Calculated properties

We ran DFT (PBE) on neutral N$_\text{i}$ in GeSi$_{2}$N$_{4}$ [I$\bar{4}$2d, tetragonal] (28-atom cell) and found that its calculated widest gap near the Fermi level is 1.141 eV and its calculated gap between filled and empty levels is 0.254 eV.
We ran BLYP on neutral Si$_\text{C}$ in SiC (carborundum) [I$\bar{4}$m2, tetragonal] (under -1.2% of biaxial strain in the (001) plane, 32-atom cell) and found that its calculated widest gap near the Fermi level is 0.674 eV and its calculated gap between filled and empty levels is 0.674 eV. In experiments on undoped SiC (2H, P63mc), the band gap is 3.3 eV (indirect).
When Br$_\text{Se}$ (next to 2 Hf and 1 Zr) in HfZrS$_{2}$Se$_{2}$ [Pm, monoclinic] (1 in 8) is calculated with optB86b-vdW, the calculated widest gap near the Fermi level is 0.588 eV and the calculated gap between filled and empty levels is 0.000 eV.
When a neutral Sn vacancy in SnSi3C4 [P-43m] (64-atom cell) is calculated with DFT-LDA (remark: doubtful), the calculated widest gap near the Fermi level is 0.775 eV.
When neutral Vac$_\text{S}$ in 2H-zinc monosulfide (36-atom cell) is calculated with DFT (PBE), the calculated widest gap near the Fermi level is 1.948 eV and the calculated gap between filled and empty levels is 1.948 eV. Experimentally, undoped ZnS (2H, P63mc) has a band gap of 3.91 eV (2 K, gap at Gamma).
When SnSi$_{2}$Ge$_{3}$ [P3m1, trigonal] is calculated with PBEsol0, the calculated widest gap near the Fermi level is 0.370 eV and the calculated gap between filled and empty levels is 0.370 eV.
When Pb substituting for Cu in KY2CuS4 [Cmcm] (1 in 4) is calculated with DFT (PBEsol), the calculated widest gap near the Fermi level is 0.647 eV and the calculated gap between filled and empty levels is 0.000 eV.
When ScGaAlN$_{3}$ [P3m1, trigonal] is calculated with HSE06 hybrid DFT, the calculated widest gap near the Fermi level is 2.542 eV and the calculated gap between filled and empty levels is 2.542 eV.